{"compound": "amorphous InGaZnO4", "system": "metal with a share of the trapped electrons at an O vacancy (charge 0)", "method": "r2SCAN", "remark": "such values missed their lab check; a learned potential made the glass; some sites may ionize in a larger cell; some sites include a lasting rearrangement of the glass", "size of the quadrupole coupling C_Q of ⁷¹Ga (mean over the 7 sites where it's bonded to 4 O) [MHz]": 20.0}